Calculated properties

Within HSE06 ΔSCF on r2SCAN+rVV10 geometries, a surface Zn atom (bonded to 3 O, and to 3 F of the adsorbate; 1.5 Å below the adsorbate-free surface's top heavy atom) beside reacted MoF6 (turned into F6MoO (with O from the slab, on Zn)) on hydroxylated wurtzite ZnO(10-10) slab with surface densities of 3.0 terminal OH, 3.0 bridging OH and 3.0 H2O per nm² (θ = 0.75 nm⁻²) (remark: its lab check passed, but had no case like this; other products may be lower) is found to have a XPS chemical shift of Zn 2p3/2 from the substrate component of 0.27 eV.